a-HfO2 with a surface OH coverage of 6.7 per nm², reaction O-H* + HfI4 → O-HfI3* + HI at a full inhibitor layer of bis(dimethylamino)dimethylsilane (bound by SiMe2(NMe2)2 + H* → SiC4H12N* + C2H7N; 1.7 per nm²), less one molecule per cell,, 1.19 nm² supercell, gas pressure 10 Pa
functional: transition-state theory on HSE06-D3(BJ)//r2SCAN+rVV10
remark: not checked against measurements; one patch of a glass that a learned potential made; other bonds change too; with estimated vibrations
Arrhenius activation energy for desorption of the gaseous product at 250 °C: 0.69 eV
log10 k in s⁻¹ for the product desorption step at 250 °C: 8.8

amorphous SiO2 with 4.1 OH per nm², reaction OH* + PhPO3H2 → C6H6O3P* + H2O (PhPO3H2 = phenylphosphonic acid), 1.45 nm² cell, gas at 10 Pa
functional: transition-state theory on ωB97M-V//r2SCAN+rVV10
remark: not checked against measurements; one patch of a glass that a learned potential made; the slab has a lower form
Arrhenius activation energy for desorption of the gaseous product at 250 °C: 0.55 eV
log10 k in s⁻¹ for the product desorption step at 250 °C: 10.0

a-Si3N4 surface at coverages of 4.3 nm⁻² for F and 4.3 nm⁻² for NH, reaction Ru(tmm)(CO)3 → Ru(tmm)(CO)2* + CO (Ru(tmm)(CO)3 = tricarbonyl(trimethylenemethane)ruthenium), 1.16 nm² supercell, gas pressure 10 Pa
functional: transition-state theory on optB88-vdW//r2SCAN+rVV10
remark: not checked against measurements; its edge-sharing tetrahedra may be unusually reactive; one patch of a glass that a learned potential made; the slab has a lower form; with estimated vibrations
Arrhenius activation energy for desorption of the gaseous product at 250 °C: 0.19 eV
log10 k in s⁻¹ for the product desorption step at 250 °C: 11.5

a-Ta2O5 with a surface OH coverage of 4.7 per nm², reaction [C2H5O]* + HfCl4 → Cl* + [C2H5O]HfCl3 at a full inhibitor layer of ethanol (bound by EtOH + OH* → C2H5O* + H2O; 4.7 per nm²), 1.27 nm² supercell, gas pressure 10 Pa
functional: transition-state theory on ωB97M-V//r2SCAN+rVV10
remark: not checked against measurements; in the adsorbed product the ligand only bridges to the surface; one patch of a glass that a learned potential made; the slab has a lower form; with estimated vibrations
Arrhenius activation energy for desorption of the gaseous product at 250 °C: 1.41 eV
log10 k in s⁻¹ for the product desorption step at 250 °C: 5.7

a-Al2O3 with a surface OH coverage of 7.2 per nm², reaction [C4H10O3P]* + Mo(cht)(CO)3 → [C4H10O3P]Mo(cht)(CO)2* + CO (Mo(cht)(CO)3 = tricarbonyl(cycloheptatriene)molybdenum) at a full inhibitor layer of butylphosphonic acid (bound by BuPO3H2 + OH* → PC4H10O3* + H2O; 5.4 per nm²), less one molecule per cell,, 1.11 nm² supercell, gas pressure 10 Pa
functional: transition-state theory on rev-vdW-DF2//r2SCAN+rVV10
remark: not checked against measurements; one patch of a glass that a learned potential made; the reference layer relaxed to a lower form; the separated products may be too high; the slab has a lower form; with estimated vibrations
Arrhenius activation energy for desorption of the gaseous product at 250 °C: 0.40 eV
log10 k in s⁻¹ for the product desorption step at 250 °C: 12.0

Si(100)-(2×1), with one H on each dimer atom, reaction Si-H* + Ru(EtCp)(dmpd) → Si-Ru(EtCp)* + Hdmpd (Ru(EtCp)(dmpd) = (2,4-dimethylpentadienyl)(ethylcyclopentadienyl)ruthenium), 1.18 nm² cell, gas at 10 Pa
functional: transition-state theory on rev-vdW-DF2//r2SCAN+rVV10
remark: not checked against measurements
Arrhenius activation energy for desorption of the gaseous product at 250 °C: 1.52 eV
log10 k in s⁻¹ for the product desorption step at 250 °C: 5.2

a-TiO2 with a surface OH coverage of 4.1 per nm², reaction [C4H11O3P]* + Ru(tmm)(CO)3 → [C4H11O3P]Ru(tmm)(CO)2* + CO (Ru(tmm)(CO)3 = tricarbonyl(trimethylenemethane)ruthenium) at a full inhibitor layer of butylphosphonic acid (bound by BuPO3H2 + OH* → PC4H10O3* + H2O; 3.4 per nm²), 1.46 nm² supercell, gas pressure 10 Pa
functional: transition-state theory on HSE06-D3(BJ)//r2SCAN+rVV10
remark: not checked against measurements; one patch of a glass that a learned potential made; the separated products may be too high; with estimated vibrations
Arrhenius activation energy for desorption of the gaseous product at 250 °C: 0.20 eV
log10 k in s⁻¹ for the product desorption step at 250 °C: 12.4